Calculated properties

rhombohedral KPuN2 (R-3m) / r²SCAN / N quadrupolar coupling magnitude 0.334 MHz / highest N NQR frequency 0.251 MHz
tetragonal LaPd2B2C (I4/mmm) / r²SCAN / Pd quadrupolar coupling magnitude 226 MHz / highest Pd NQR frequency 67.8 MHz / electric field gradient V_zz at B -1.71 ×10²¹ V/m² / asymmetry parameter η of the B EFG tensor 0.00 / B quadrupolar coupling magnitude 1.68 MHz / highest B NQR frequency 0.841 MHz
tetragonal HfRh7As2 (I4/mmm) / r²SCAN / As quadrupolar coupling magnitude 19.6 MHz / highest As NQR frequency 9.78 MHz
CaYbGe2N4 (I-4) / r²SCAN / N quadrupolar coupling magnitude 2.06 MHz / highest N NQR frequency 1.71 MHz
monoclinic La2Zn2Al3 (C2/m) / r²SCAN / Zn quadrupolar coupling magnitude 8.36 MHz / highest Zn NQR frequency 2.25 MHz
orthorhombic CsLu2F7 (Cmmm) / r²SCAN / Lu quadrupolar coupling magnitude 606 MHz / highest Lu NQR frequency 117 MHz
orthorhombic Zr3RuN (Cmcm) / r²SCAN / N quadrupolar coupling magnitude 0.266 MHz / highest N NQR frequency 0.250 MHz
SrLaAg4 (Immm) / r²SCAN / La quadrupolar coupling magnitude 20.9 MHz / highest La NQR frequency 4.48 MHz / electric field gradient V_zz at Ag 8.80 ×10²¹ V/m² / asymmetry parameter η of the Ag EFG tensor 0.09
monoclinic NaMnHfS4 (Cm) / r²SCAN / Mn quadrupolar coupling magnitude 16.9 MHz / highest Mn NQR frequency 5.00 MHz / electric field gradient V_zz at Hf -13.3 ×10²¹ V/m² / asymmetry parameter η of the Hf EFG tensor 0.12 / Hf quadrupolar coupling magnitude 1081 MHz / highest Hf NQR frequency 231 MHz
triclinic C17H13ClN2O (P-1) / r²SCAN+rVV10 / Cl quadrupolar coupling magnitude 68.9 MHz / highest Cl NQR frequency 34.5 MHz
tetragonal ThCo2Si2 (I4/mmm) / r²SCAN / Co quadrupolar coupling magnitude 29.5 MHz / highest Co NQR frequency 6.33 MHz / electric field gradient V_zz at Si 2.94 ×10²¹ V/m² / asymmetry parameter η of the Si EFG tensor 0.00
monoclinic Hf6C3ON2 (C2/m) / r²SCAN / N quadrupolar coupling magnitude 0.304 MHz / highest N NQR frequency 0.261 MHz
hexagonal Ac3MgAlS7 (P6_3) / r²SCAN / Al quadrupolar coupling magnitude 1.90 MHz / highest Al NQR frequency 0.569 MHz / electric field gradient V_zz at Ac 25.8 ×10²¹ V/m² / asymmetry parameter η of the Ac EFG tensor 0.61
cubic Sr2NbWO6 (Fm-3m) / r²SCAN+U / Nb quadrupolar coupling magnitude 3.42 MHz / highest Nb NQR frequency 0.569 MHz / electric field gradient V_zz at W -0.38 ×10²¹ V/m² / asymmetry parameter η of the W EFG tensor 0.00 / electric field gradient V_zz at O 1.96 ×10²¹ V/m² / asymmetry parameter η of the O EFG tensor 0.26
C28H36N2O4S2 (P-1) / r²SCAN+rVV10 / S quadrupolar coupling magnitude 29.5 MHz / highest S NQR frequency 15.1 MHz
tetragonal Ba2MnSi2O7Cl (P4bm) / r²SCAN+U / Cl quadrupolar coupling magnitude 11.8 MHz / highest Cl NQR frequency 5.92 MHz
hexagonal Ba3Nb6Si4O26 (P-62m) / r²SCAN / Nb quadrupolar coupling magnitude 50.8 MHz / highest Nb NQR frequency 8.46 MHz / electric field gradient V_zz at Si 0.25 ×10²¹ V/m² / asymmetry parameter η of the Si EFG tensor 0.00
RbTiIBr4 (C2/m) / r²SCAN+rVV10 / Ti quadrupolar coupling magnitude 12.8 MHz / highest Ti NQR frequency 2.52 MHz / electric field gradient V_zz at I 30.5 ×10²¹ V/m² / asymmetry parameter η of the I EFG tensor 0.41 / I quadrupolar coupling magnitude 507 MHz / highest I NQR frequency 147 MHz
trigonal CsNaPaBr6 (P-31c) / r²SCAN+rVV10 / Na quadrupolar coupling magnitude 0.096 MHz / highest Na NQR frequency 0.048 MHz / electric field gradient V_zz at Br 7.47 ×10²¹ V/m² / asymmetry parameter η of the Br EFG tensor 0.41 / Br quadrupolar coupling magnitude 55.7 MHz / highest Br NQR frequency 28.6 MHz
rhombohedral KCeO2 (R-3m) / r²SCAN+U / O quadrupolar coupling magnitude 0.587 MHz / highest O NQR frequency 0.176 MHz
monoclinic RbNaCN2 (P2/c) / r²SCAN / N quadrupolar coupling magnitude 0.693 MHz / highest N NQR frequency 0.588 MHz
ZnIn2Se3S (P1) / r²SCAN+rVV10 / S quadrupolar coupling magnitude 14.9 MHz / highest S NQR frequency 7.62 MHz
Y3RhAu2In3 (P-62m) / r²SCAN / In quadrupolar coupling magnitude 31.9 MHz / highest In NQR frequency 5.29 MHz
tetragonal NbRuPd2 (P4/mmm) / r²SCAN / Ru quadrupolar coupling magnitude 55.9 MHz / highest Ru NQR frequency 16.8 MHz / electric field gradient V_zz at Pd -4.11 ×10²¹ V/m² / asymmetry parameter η of the Pd EFG tensor 0.19 / Pd quadrupolar coupling magnitude 65.6 MHz / highest Pd NQR frequency 19.5 MHz
tetragonal Nb6CrRu (I4/mmm) / r²SCAN / Ru quadrupolar coupling magnitude 25.7 MHz / highest Ru NQR frequency 7.72 MHz
double perovskite lanthanum magnesium titanate / r²SCAN / Mg quadrupolar coupling magnitude 0.609 MHz / highest Mg NQR frequency 0.165 MHz / electric field gradient V_zz at Ti -0.64 ×10²¹ V/m² / asymmetry parameter η of the Ti EFG tensor 0.62 / Ti quadrupolar coupling magnitude 3.82 MHz / highest Ti NQR frequency 0.785 MHz
MnSc2S4 (Fd-3m) / r²SCAN / Sc quadrupolar coupling magnitude 0.827 MHz / highest Sc NQR frequency 0.177 MHz / electric field gradient V_zz at S 2.74 ×10²¹ V/m² / asymmetry parameter η of the S EFG tensor 0.00 / S quadrupolar coupling magnitude 4.60 MHz / highest S NQR frequency 2.30 MHz
monoclinic La6Ge2BiSe3 (C2/m) / r²SCAN+rVV10 / Bi quadrupolar coupling magnitude 53.3 MHz / highest Bi NQR frequency 8.36 MHz
monoclinic K2RuOs3O12 (C2) / r²SCAN / Ru quadrupolar coupling magnitude 10.2 MHz / highest Ru NQR frequency 2.72 MHz
brannerite-type magnesium metavanadate (C2/m) / r²SCAN+rVV10 / V quadrupolar coupling magnitude 5.55 MHz / highest V NQR frequency 1.18 MHz
trigonal Th2N2Se (P-3m1) / r²SCAN / N quadrupolar coupling magnitude 0.363 MHz / highest N NQR frequency 0.272 MHz / electric field gradient V_zz at Se 5.11 ×10²¹ V/m² / asymmetry parameter η of the Se EFG tensor 0.00
monoclinic La2Ta2O7F2 (C2/m) / r²SCAN / Ta quadrupolar coupling magnitude 1155 MHz / highest Ta NQR frequency 245 MHz / electric field gradient V_zz at F -2.07 ×10²¹ V/m² / asymmetry parameter η of the F EFG tensor 0.49